Relaxed structures from a DFT study of the gas-phase oxidative addition Pt(CH3)2(CO)2 + HI → PtH(CH3)2I(CO)2

They can include metastable forms and fragments. Learned potentials proposed many of the starting structures.

A free molecule (4 C, 7 H, 1 I, 2 O and 1 Pt atoms, singlet), relaxed in ωB97X-D3(BJ):
15
pbc="F F F"
Pt 0.373 0.189 0.283
C -0.153 -1.673 -0.49
H -1.084 -1.989 -0.002
H 0.625 -2.426 -0.302
H -0.31 -1.602 -1.573
C -1.038 0.906 -1.073
H -0.669 0.838 -2.105
H -1.303 1.949 -0.854
H -1.941 0.294 -0.963
C 1.657 -0.737 1.544
O 2.327 -1.325 2.234
C 0.749 2.097 0.851
O 0.885 3.181 1.128
H 1.374 0.214 -0.922
I -1.491 0.084 2.244
